Computed values

According to PBEsol, the band of the antisymmetric Ge-H stretch of GeH3 bonded to Si (mixed with the antisymmetric Ge-H stretch of GeH3 bonded to Ge; 2 modes per cell) at the reacting site after the step Ge2H6(g) → GeH3* + GeH3* (at neighbouring atoms of two dimers in one row (bare Si and bare Ge)) on Si(001)-(2×1) surface terminated with hydrogen except at the reaction site (A_cell = 2.4 nm²) (remark: the product may have lower forms) has an average interatomic distance in the bonds that stretch of 1.537 angstrom.

According to PBEsol, the band of the Si-O stretch of O bonded to Hf and Si (mixed with the antisymmetric Hf-O stretch of O bonded to Hf and Si; the 3rd highest in wavenumber of 3 such; one mode per cell) at the reacting site after the step O-H* + (O)2HfCl2* → (O)3HfCl* + HCl (earlier: HfCl4 binds at O-H and loses Cl as HCl, then the grafted group loses Cl as HCl to another O-H) on a-SiO2 surface at a coverage of 4.1 OH/nm² (A_cell = 1.5 nm²) (remark: one small patch, and a learned potential made the glass; the product may have lower forms) has an average interatomic distance in the bonds that stretch of 1.636 angstrom.